Calculated properties

Task: estimate the r2SCAN result for an In atom (bonded to 6 O at 2.06 to 2.30 Å) in amorphous InGaZnO4 of low density (5.53 g/cm³) (defect-free, quenched sample 8) (remark: such values missed their lab check, which had only other elements; a learned potential made the glass).
Answer: ¹¹⁵In NQCC (C_Q) -204 MHz and asymmetry parameter η of the electric field gradient tensor 0.69